Simulation summary

compound; symmetry; functional; remark; result
PbGe9; Imm2, #44; GFN1-xTB (tight binding); without LO-TO splitting; highest optical phonon frequency at Γ 224 cm-1
Zr6FeTe2; P-62m, #189; DFT-PBE; -; DOS within ~0.2 eV of E_F 0.848 states/eV per atom